DFT results

compound; space group; system; method; remark; result
MnHgSe2; R-3m; -; PBEsol+DMFT; -; "largest lasting moment of a d shell in the paramagnet 3.103 μB; largest instantaneous moment of a d shell 3.348 μB"
VPdS2; P-6m2, no. 187; -; PBEsol+DMFT; -; "largest lasting moment of a d shell in the paramagnet 0.316 μB; largest instantaneous moment of a d shell 1.816 μB"
La3CrAlS7; P63; -; PBEsol+DMFT; -; "largest lasting moment of a d shell in the paramagnet 3.846 μB; largest instantaneous moment of a d shell 3.978 μB"
chalcopyrite ZnSiAs2; I-42d; Co substituting for Zn, 1 in 8; PBEsol+DMFT; -; "largest lasting moment of a d shell in the paramagnet 2.726 μB; largest instantaneous moment of a d shell 2.803 μB"
α-nickel(II) molybdate; -; niobium atom occupying a molybdenum lattice site (Nb_Mo) (site 2 of 2), x_Nb = 25%; PBEsol+DMFT; -; "largest lasting moment of a d shell in the paramagnet 1.818 μB; largest instantaneous moment of a d shell 1.880 μB"
NbAl3; Pm-3m; -; PBEsol+DMFT; -; "largest lasting moment of a d shell in the paramagnet 0.105 μB; largest instantaneous moment of a d shell 1.705 μB; mass enhancement of the quasiparticles 1.067"
Ti4CrC2N3; R3m; F substituting for N (site 1 of 3), 1 in 12; PBEsol+DMFT; -; "largest lasting moment of a d shell in the paramagnet 2.481 μB; largest instantaneous moment of a d shell 2.808 μB"
Ba3Ru2NiO9; P-3m1, no. 164; -; PBEsol+DMFT; not the ground state; "largest lasting moment of a d shell in the paramagnet 2.296 μB; largest instantaneous moment of a d shell 2.631 μB"
PbCo2F6; P-31m, no. 162; -; PBEsol+DMFT; -; "largest lasting moment of a d shell in the paramagnet 2.923 μB; largest instantaneous moment of a d shell 2.936 μB"
TaNi3; P6_3/mmc, no. 194; (0001) surface, 8.5 Å thick film; PBEsol+DMFT; -; "largest lasting moment of a d shell in the paramagnet 0.044 μB; largest instantaneous moment of a d shell 1.032 μB; mass enhancement of the quasiparticles 1.174"
MgScMoO4; Imma, no. 74; -; PBEsol+DMFT; -; "largest lasting moment of a d shell in the paramagnet 1.633 μB; largest instantaneous moment of a d shell 2.148 μB"
Mg2RhBiO6; R3, no. 146; titanium atom occupying a rhodium lattice site (Ti_Rh), substitution level 1/4; PBEsol+DMFT; -; "largest lasting moment of a d shell in the paramagnet 0.017 μB; largest instantaneous moment of a d shell 1.176 μB"
Rh3Pt12Cu; P4/mmm, no. 123; iron atom occupying a platinum lattice site (Fe_Pt) (site 3 of 5), x_Fe = 8.33%; PBEsol+DMFT; -; "largest lasting moment of a d shell in the paramagnet 2.869 μB; largest instantaneous moment of a d shell 3.035 μB"
Cu6MnO8; I4/mmm, no. 139; lithium atom occupying a copper lattice site (Li_Cu), substitution level 1/12; PBEsol+DMFT; -; "largest lasting moment of a d shell in the paramagnet 3.892 μB; largest instantaneous moment of a d shell 3.984 μB"
Ti3V3C5N; P4/mmm, no. 123; -; PBEsol+DMFT; -; "largest lasting moment of a d shell in the paramagnet 0.429 μB; largest instantaneous moment of a d shell 1.781 μB"
ZrNi5As; P4/mmm, no. 123; gallium atom occupying an arsenic lattice site (Ga_As), substitution level 1/4; PBEsol+DMFT; -; "largest lasting moment of a d shell in the paramagnet 0.043 μB; largest instantaneous moment of a d shell 1.023 μB"
NiCuS4; C2/c, no. 15; sheet, 2L; PBEsol+DMFT; -; "largest lasting moment of a d shell in the paramagnet 0.338 μB; largest instantaneous moment of a d shell 1.107 μB; mass enhancement of the quasiparticles 1.430"
BaNb4O6; P4/mmm, no. 123; -; PBEsol+DMFT; -; "largest lasting moment of a d shell in the paramagnet 0.144 μB; largest instantaneous moment of a d shell 1.545 μB"
MgMnPd6; I4mm, no. 107; -; PBEsol+DMFT; -; "largest lasting moment of a d shell in the paramagnet 4.106 μB; largest instantaneous moment of a d shell 4.186 μB"
La2TiZnBi2O2; P-4m2; -; PBEsol+DMFT; -; "largest lasting moment of a d shell in the paramagnet 0.640 μB; largest instantaneous moment of a d shell 1.795 μB; mass enhancement of the quasiparticles 1.436"
zinc-blende manganese monoselenide; -; -; PBEsol+DMFT; -; "largest lasting moment of a d shell in the paramagnet 4.816 μB; largest instantaneous moment of a d shell 4.835 μB"
Co3PdN; Pm-3m, no. 221; neutral nitrogen vacancy defect (v_N), 40-atom simulation cell; PBEsol+DMFT; -; "largest lasting moment of a d shell in the paramagnet 1.358 μB; largest instantaneous moment of a d shell 1.822 μB"
MnFe2Al; I4/mmm, no. 139; -; PBEsol+DMFT; -; "largest lasting moment of a d shell in the paramagnet 2.322 μB; largest instantaneous moment of a d shell 2.785 μB"
Cr2Hf2WC5; R-3m, no. 166; molybdenum atom occupying a tungsten lattice site (Mo_W), substitution level 1/4; PBEsol+DMFT; -; "largest lasting moment of a d shell in the paramagnet 1.579 μB; largest instantaneous moment of a d shell 2.379 μB"
LaVN2; P3_121, no. 152; -; PBEsol+DMFT; -; "largest lasting moment of a d shell in the paramagnet 0.231 μB; largest instantaneous moment of a d shell 1.686 μB; mass enhancement of the quasiparticles 1.230"
AlB2-type molybdenum diboride; -; -; PBEsol+DMFT; -; "largest lasting moment of a d shell in the paramagnet 0.143 μB; largest instantaneous moment of a d shell 1.744 μB"
CrCuAl2; P4/mmm, no. 123; neutral aluminum antisite on the chromium site (Al_Cr), 32-atom simulation cell; PBEsol+DMFT; -; "largest lasting moment of a d shell in the paramagnet 1.912 μB; largest instantaneous moment of a d shell 2.638 μB"
ScCrAs2; R-3m, no. 166; (11-20) surface, 5.6 Å thick film; PBEsol+DMFT; -; "largest lasting moment of a d shell in the paramagnet 3.619 μB; largest instantaneous moment of a d shell 3.834 μB"
θ-Al2Cu; -; manganese atom occupying a copper lattice site (Mn_Cu), x_Mn = 6.25%; PBEsol+DMFT; -; "largest lasting moment of a d shell in the paramagnet 2.032 μB; largest instantaneous moment of a d shell 2.603 μB"
Co2ZnAl3; P4/mmm, no. 123; (110) surface, 8.1 Å thick film; PBEsol+DMFT; -; "largest lasting moment of a d shell in the paramagnet 0.475 μB; largest instantaneous moment of a d shell 1.402 μB; mass enhancement of the quasiparticles 1.698"
Ni6CuAgAl4; I4/mmm; -; PBEsol+DMFT; -; "largest lasting moment of a d shell in the paramagnet 0.069 μB; largest instantaneous moment of a d shell 0.951 μB; mass enhancement of the quasiparticles 1.251"
MnSnSb2O8; Cmmm, no. 65; (010) surface, 6.8 Å thick film; PBEsol+DMFT; not the ground state; "largest lasting moment of a d shell in the paramagnet 4.832 μB; largest instantaneous moment of a d shell 4.849 μB"